Calculated properties

With DFT-r2SCAN, we obtain for tetragonal Co₂IrZr₅ (I4/mcm, #140) a states at the Fermi level of 0.88 per eV per atom. Calculations on tetragonal SnTaV (I4mm, #107) with DFT-r2SCAN yield a states at the Fermi level of 0.39 per eV per atom. Calculations on orthorhombic InMg₆Pt₂ (Immm, #71) with DFT-r2SCAN yield a states at the Fermi level of 0.40 per eV per atom. Calculations on YPd6Cu (P4/mmm) with DFT-r2SCAN yield a states at the Fermi level of 0.89 per eV per atom. Calculations on orthorhombic AuGe (Fddd, #70) with DFT-r2SCAN yield a states at the Fermi level of 0.42 per eV per atom. Calculations on orthorhombic C₄PZr₆ (Cmcm, #63) with DFT-r2SCAN yield a states at the Fermi level of 0.18 per eV per atom. With DFT-r2SCAN, we obtain for orthorhombic AuGa₂Sc (Cmcm, #63) a states at the Fermi level of 0.40 per eV per atom. With r2SCAN+rVV10, we obtain for monoclinic SbSnTe₂Y₄ (P2/m, #10) a states at the Fermi level of 0.25 per eV per atom. With DFT-r2SCAN, we obtain for rhombohedral IrRh₃Y₂ (R3̄m, #166) a states at the Fermi level of 0.47 per eV per atom. With DFT-r2SCAN, we obtain for cubic CNi₆Sc₂ (Fm3̄m, #225) a states at the Fermi level of 0.72 per eV per atom. With DFT-r2SCAN, we obtain for tetragonal AuLa₂Pd₄Sb₃ (P4̄m2, #115) a states at the Fermi level of 0.36 per eV per atom. With DFT-r2SCAN, we obtain for rhombohedral AuMg₂Pd₄Te (R3̄m, #166) a states at the Fermi level of 0.29 per eV per atom. Calculations on Chevrel phase Mo₆Se₈Yb with DFT-r2SCAN yield a states at the Fermi level of 0.86 per eV per atom. Calculations on rhombohedral GaRh₃Y₂ (R3̄m, #166) with DFT-r2SCAN yield a states at the Fermi level of 0.45 per eV per atom. Calculations on ScHfRuCu (P4mm) with DFT-r2SCAN yield a states at the Fermi level of 0.55 per eV per atom. Calculations on trigonal FeIrMgO₆ (P3̄1c, #163) with r2SCAN+U yield a states at the Fermi level of 0.28 per eV per atom.